- (2×1)-reconstructed Si$_{0.5}$Ge$_{0.5}$(100) with each dimer atom capped by one H, reaction Ge-H* + SiH2Cl2 → Ge-SiH2Cl* + HCl, 1.22 nm² periodic slab model: HSE06-D3(BJ)//r²SCAN+rVV10 (remark: r2SCAN+rVV10 missed its lab check on barriers; one random arrangement of the alloy) activation energy E$_a$ referenced to the adsorbed state 1.71 eV, saddle-point energy relative to the isolated reactants 1.26 eV
- MFM capacitor at V = 0 (film: Pca21 ZrO$_2$ (001), both electrodes: Pt (111)), thickness 8 cation planes, fcc-Pt strained in plane to the ferroelectric, atomically sharp interfaces, monodomain, polarization with respect to the cubic fluorite phase: LDA on r²SCAN+rVV10 geometries (remark: the same calculation in r2SCAN+rVV10 missed its lab check; the electrode is strained by up to 5.3%; an electrode reconstructed; includes any change in the interface's bonding) Φ$_n$(P away from electrode) − Φ$_n$(P toward electrode) -0.09 eV
- an isolated pair of neutral Rh and Hf atoms, lowest electronic state found, relative to the separate atoms: scalar-relativistic r²SCAN (remark: not checked against measurements; lacks spin-orbit coupling, which matters here) two-body interaction energy at 1.1 Å separation 127.1 eV, two-body interaction energy at 1.2 Å separation 75.19 eV, two-body interaction energy at 1.3 Å separation 43.38 eV, two-body interaction energy at 1.4 Å separation 23.56 eV, two-body interaction energy at 1.5 Å separation 11.31 eV, two-body interaction energy at 1.6 Å separation 3.843 eV
- gaseous Zn(acac)2, name: bis(acetylacetonato)zinc: binary-encounter-Bethe (BEB) theory on Hartree-Fock orbitals with an ωB97M-V threshold (remark: not checked against measurements) Maxwellian EII rate coefficient at kT_e = 2 eV 7.5e-16 m³/s, Maxwellian EII rate coefficient at kT_e = 3 eV 5.2e-15 m³/s, Maxwellian EII rate coefficient at kT_e = 5 eV 3.2e-14 m³/s, Maxwellian EII rate coefficient at kT_e = 10 eV 1.8e-13 m³/s